At the DFT (PBEsol) level, a surface step running in the [011] direction on the (100) facet with aluminum termination of ruthenium aluminide (Pm-3m) (unreconstructed, one layer high, from the vicinal (3 -1 1) surface with terraces 6.3 Å wide, second lowest-energy edge termination in PBEsol at midway chemical potentials, whose least coordinated atom is Al with 4 neighbours, with 1 more Al atom per period than the crystal and its terraces would have, for the Al atom with 8 neighbours within 3.09 Å) shows a displacement Δz from the ideal bulk site along the outward normal of the vicinal surface of -0.18 Å and an average bond length change relative to bulk of -2.7 %.
At the DFT (PBEsol) level, the [1-10]-oriented step edge on the (110) face of nickel monoaluminide (Pm-3m) ((3 3 -1) vicinal, 8.6 Å terraces, step height 1 layer, no reconstruction, 2nd-lowest-energy edge termination (PBEsol, midpoint μ), min. CN = 7 at Ni, Al deficit 0.5 atoms/period vs bulk + terraces, reported site: Ni with CN = 7 (r<sub>cut</sub> = 2.98 Å)) shows a displacement Δz from the ideal bulk site along the outward normal of the vicinal surface of -0.26 Å, an average bond length change relative to bulk of -5.4 % and an occupied d-band center relative to the Fermi level of -1.56 eV.
According to DFT (PBEsol), a kink in the close-packed type-B ledge, whose riser is a triangular microfacet, on the (111) surface of copper (Fm-3m) (no reconstruction, (13 15 7) vicinal surface with 7.3 Å wide terraces and a kink-kink distance of 8.8 Å, average for 11-fold coordinated Cu atoms (neighbors within 3.03 Å)) has a displacement Δz from the ideal bulk site along the outward normal of the vicinal surface of 0.03 Å, an average bond length change relative to bulk of -0.3 % and an occupied d-band center relative to the Fermi level of -2.82 eV.
According to DFT (PBEsol), the B step (close-packed, with a triangular microfacet) on the (111) surface of CoSi2 (fluorite structure, unreconstructed, terrace ending in a whole Si-Co-Si layer, one layer high, from the vicinal (331) surface with terraces 7.6 Å wide, lowest-energy edge termination in PBEsol at midway chemical potentials, whose least coordinated atom is Co with 6 neighbours, stoichiometric, for the Si atom with 6 neighbours within 2.76 Å) has a displacement Δz from the ideal bulk site along the outward normal of the vicinal surface of -0.14 Å and an average bond length change relative to bulk of -2.0 %.
At the DFT (PBEsol) level, the [0-11]-oriented step edge, as found on vicinal surfaces inclined toward (100), on the (211) face of molybdenum (Im-3m) (unreconstructed monolayer-high step modeled by a (311) vicinal slab with 7.2 Å terraces, at the Mo site having 8 neighbors within a radius of 3.25 Å) shows a displacement Δz from the ideal bulk site along the outward normal of the vicinal surface of -0.16 Å, an average bond length change relative to bulk of -3.2 % and an occupied d-band center relative to the Fermi level of -2.26 eV.